* one Re atom on free-standing pristine hexagonal bilayer SiO2: RPBE on r2SCAN+rVV10 geometries (remark: not checked against measurements) barrier to pass through the sheet from where it lands 2.12 eV
* low-density amorphous structure of InGaZnO4 at 5.24 grams per cubic centimetre, Ga atom (bonded to 5 O; 3.64 Å from the defect) at interstitial H (charge -1; as H on metal; nearest metals Ga at 1.5 Å, Zn at 2.7 Å, Ga at 2.8 Å, Ga at 3.0 Å and In at 3.0 Å): r2SCAN (remark: such values missed their lab check; a learned potential made the glass; usually not the lowest form at this charge) quadrupole coupling C_Q of ⁷¹Ga -23.1 MHz, field-gradient asymmetry η 0.42
* AlHMe2 adsorbed on bare RuAl(110), coverage 1.00 per nm², intact: vdW-DF2 (remark: partly dissociated, with a bond stretched by over 18%; at best metastable, as a reacted form is lower in r2SCAN+rVV10) shortest bond from adsorbate H to surface Ru 1.72 Å
* isolated system of one neutral molybdenum atom and one neutral osmium atom, lowest electronic state found, relative to the separate atoms: scalar-relativistic LDA (remark: not checked against measurements) interaction energy (0.35 Å apart) 10635.0 eV, interaction energy (0.4 Å apart) 7288.5 eV, interaction energy (0.45 Å apart) 5081.8 eV, interaction energy (0.5 Å apart) 3583.7 eV, interaction energy (0.6 Å apart) 1914.2 eV, interaction energy (0.7 Å apart) 1095.5 eV
* fluorinated (-111) surface of monoclinic HfO2 with 18.3 F atoms per nm², I atom (in HfI3; bonded to Hf; one of 3 alike) of reacted HfI4 (split into HfI3 (on F) and I (on Hf)), coverage 0.76 per nm²: r2SCAN ΔSCF on r2SCAN+rVV10 geometries (remark: not checked against measurements; the surface is metastable, as it has a lower form; other products may be lower) core-level I 3d5/2 binding-energy shift (relative to I bonded to Hf in gaseous HfI4) -1.21 eV, initial-state part of the I 3d5/2 shift (relative to I bonded to Hf in gaseous HfI4) -0.42 eV, final-state (screening) part of the I 3d5/2 shift (relative to I bonded to Hf in gaseous HfI4) -0.79 eV
* Al5W (P6322, no. 182), r2SCAN structure: r2SCAN+SOC + Boltzmann transport with a constant relaxation time (remark: the same calculation in r2SCAN missed its lab check on Hall coefficients for a constant mean free path) ordinary weak-field Hall coefficient at 295 K (negative if electron-like) (field along a) -4.11 ×10⁻¹⁰ m³/C, ordinary weak-field Hall coefficient at 295 K (negative if electron-like) (field along c) -1.03 ×10⁻¹⁰ m³/C, ordinary weak-field Hall coefficient at 295 K (negative if electron-like) (averaged over directions) -3.08 ×10⁻¹⁰ m³/C
* dissociative ionization of gaseous TaH2Cl2 into TaHCl2 + H⁺ + 2 e⁻ by electron impact: B2GP-PLYP-D3(BJ)//ωB97X-D3(BJ) (remark: not checked against measurements) thermochemical threshold energy at 0 K 16.52 eV
* elemental ruthenium (P63/mmc, no. 194), interstitial boron (B_i) diffusion, in the fastest direction, along [001], under 1 bar each of B2H6 and H2, as if the solution stayed dilute and no compound formed: r2SCAN + harmonic transition-state theory (remark: this method missed its lab check on diffusivities; beyond the dilute limit, so only a formal value) log10 of the permeability in atoms/(m s) (400 °C) 7.8, log10 of the permeability in atoms/(m s) (800 °C) 15.4
* amorphous SiO2 after drying, with exposed, strained Si and a free OH coverage of 1.4 per nm², reaction BCl3 → BCl2* + Cl* (opening one of the surface's Si-O bonds), 1.45 nm² cell: HSE06-D3(BJ)//r2SCAN+rVV10 (remark: not checked against measurements; one patch of a glass that a learned potential made; the slab has a lower form) reaction energy (from the separated reactants to the adsorbed products) -1.85 eV
* fluorinated β-Ga2O3(010) with 11.6×10¹⁴ F/cm², reaction Ga* + 3 F* + 2 pyridine(g) → Ga vacancy + GaF3(py)2(g) (py = pyridine) at a top Ga atom (originally bonded to 3 F and 2 O), 1.37 nm² cell: HSE06-D3(BJ)//r2SCAN+rVV10 (remark: not checked against measurements; the surface is metastable, as it has a lower form) overall reaction energy per atom removed 1.77 eV
* a-InZnO (In:Zn = 1:1), O atom (bonded to 2 In and 1 Zn; to 2 In and 2 Zn without the defect; 2.67 Å from the defect) at an O vacancy holding one H (charge +1; as H on metal; the missing O was bonded to 1 In and 3 Zn; nearest metals Zn at 1.9 Å, In at 1.9 Å, Zn at 2.1 Å, Zn at 2.6 Å and Zn at 3.3 Å): r2SCAN (remark: such values missed their lab check; a learned potential made the glass) quadrupole coupling C_Q of ¹⁷O 4.12 MHz, field-gradient asymmetry η 0.34
* gas-phase reaction Si(CH3)3(OC(CH3)(CHC(CH3)(O))) → Si(CH3)(OC(CH3)(CHC(CH3)(O))) + C2H6: ωB97M(2)//PBE0-D3(BJ) (remark: not checked against measurements) reaction enthalpy at 298 K 138.1 kJ/mol
* O vacancy decorated with 2 F atoms near the amorphous HfO2/amorphous InGa3Zn2O8 interface, 5.8 Å into the amorphous HfO2 from interface 1: r2SCAN (remark: one site in one model; a lower structure may be missing; not checked against measurements) binding energy (positive if bound) relative to 2 free F atoms (Fermi level at the VBM of amorphous InGa3Zn2O8) 5.59 eV, binding energy (positive if bound) relative to 2 free F atoms (Fermi level at mid-gap of amorphous InGa3Zn2O8) 7.30 eV, binding energy (positive if bound) relative to 2 free F atoms (Fermi level at the CBM of amorphous InGa3Zn2O8) 9.01 eV
* amorphous In-Ga-Zn-O (In:Ga:Zn = 2:3:1), O atom (of those within 4 Å) whose 1s level changes most at an O vacancy holding one H (charge -1; with two electrons trapped on metals): LAK on r2SCAN geometries (remark: such values missed their lab check; a learned potential made the glass; most sites may ionize in a larger cell; some sites include a lasting rearrangement of the glass; most sites are probably less stable than at charge +1) size of the quadrupole coupling C_Q of ¹⁷O (mean over 6 sites) 4.13 MHz, size of the quadrupole coupling C_Q of ¹⁷O (lowest of 6 sites) 2.92 MHz, size of the quadrupole coupling C_Q of ¹⁷O (highest of 6 sites) 5.41 MHz, scatter (1σ) of the size of the quadrupole coupling C_Q of ¹⁷O (over 6 sites) 1.08 MHz
* B2LuRh3 (P6/mmm, no. 191), averaged over orientations, single crystal with fully diffuse surfaces: r2SCAN+SOC + a Boltzmann size-effect model (remark: not checked against measurements; its bulk resistivity comes from a calculation that missed its lab check) square-wire resistivity at 295 K (5 nm wide) 127 μΩ cm, square-wire resistivity at 295 K (10 nm wide) 96.1 μΩ cm, square-wire resistivity at 295 K (20 nm wide) 80.6 μΩ cm, square-wire resistivity at 295 K (50 nm wide) 71.8 μΩ cm
* thermal ALD of RuSi on Ru/Si-terminated CsCl-type RuSi(110) from Ru(acac)3, then SiH3N(CH3)2, doses: 10 Pa for 2 s then 100 Pa for 10 s, with 5 s purges, acac: acetylacetonate: a mean-field microkinetic model on rev-vdW-DF2 (worse than guessing on published processes) (remark: this model missed its lab check; the model has no sink for the precursor's carbon, so any that stays limits growth; saturation is unsure, as dense layers rebuild the surface; no growth of RuSi, with solid C favoured; that may be false, as this functional puts deposition too far uphill) net Ru growth per cycle (100 °C) 0.00 atoms/nm², net Si growth per cycle (100 °C) 0.00 atoms/nm², net Ru growth per cycle (300 °C) 0.00 atoms/nm², net Si growth per cycle (300 °C) 0.00 atoms/nm², net Ru growth per cycle (400 °C) 0.00 atoms/nm², net Si growth per cycle (400 °C) 0.00 atoms/nm²
* amorphous In-Ga-Zn-O (In:Ga:Zn = 3:2:1), In atom (bonded to 4 O; to 5 O without the defect; 2.98 Å from the defect) at an O vacancy (charge 0; the missing O was bonded to 2 In, 1 Ga and 1 Zn; nearest metals Zn at 1.7 Å, Ga at 1.7 Å, In at 2.6 Å, In at 3.0 Å and In at 3.7 Å): HSE06 on r2SCAN geometries (remark: such values missed their lab check, which had only other elements; a learned potential made the glass) quadrupole coupling C_Q of ¹¹⁵In -237 MHz
* reaction of adsorbed TiBr4 with adsorbed AlH3 to give adsorbed AlH3Br and adsorbed TiBr3 on Al-terminated γ-TiAl(110): optB88-vdW//rev-vdW-DF2 (remark: the same calculation in rev-vdW-DF2 missed its lab check; a lower path, on which other bonds change too, may exist) activation barrier from the separately adsorbed reactants 0.93 eV
* otherwise H-terminated Si(001)-(2×1) with rebonded SB steps, reaction SiHCl3(g) → SiHCl2* + Cl* (dissociative adsorption) at the two atoms of the upper terrace's last dimer (bare Si and bare Si), 4.73 nm² cell: HSE06-D3(BJ)//r2SCAN+rVV10 with a ωB97M-V cluster correction (remark: r2SCAN+rVV10 missed its lab check on barriers; a bare dimer is flat rather than buckled in some state) transition-state energy (relative to the separated reactants) -0.23 eV, reverse barrier 2.26 eV
* β-ZrF4 (-111) surface, reaction Zr(acac)* + 3 F* → Zr vacancy + ZrF3(acac)(g) at a top Zr atom (originally bonded to 6 F), 1.80 nm² cell: r2SCAN+rVV10 (remark: not checked against measurements) desorption energy of the etch product 2.92 eV
* amorphous In-Ga-Zn oxide (In:Ga:Zn = 4:1:1), O atom (bonded to 2 In and 1 Ga; to 2 In, 1 Ga and 1 Zn without the defect; 3.39 Å from the defect) at an O vacancy holding one H (charge +1; as H on metal; the missing O was bonded to 3 In and 1 Ga; nearest metals In at 2.2 Å, In at 2.3 Å, Zn at 2.8 Å, In at 2.8 Å and Ga at 3.3 Å): LAK on r2SCAN geometries (remark: such values missed their lab check; a learned potential made the glass) quadrupole coupling C_Q of ¹⁷O 3.74 MHz
* rutile TiO2, (001) film clamped to the lattice of WO2, space group I-4, the ideal rutile cell's axes a ≤ b: LDA (remark: the same calculation in PBEsol on the r2SCAN+rVV10 structure missed its lab check) optical permittivity along a 5.72, optical permittivity along b 5.72, optical permittivity along c 7.81
* Ti3AlC2 (P63/mmc), r2SCAN structure: LAK + Boltzmann transport with a constant mean free path (remark: the same calculation in r2SCAN missed its lab check; so anisotropic that a polycrystal's value can lie far from the mean) apparent carrier density from the size of the mean Hall coefficient at 295 K 2.18 ×10²² cm⁻³, Hall mobility at 295 K per nm of mean free path 1.41 cm²/(V s)
* cubic diindium trioxide, Ag_i: DD-RSH-CAM (remark: a lower state may be missing; a further charge may be stable; this method missed its lab check) lowest stable charge 0.00 e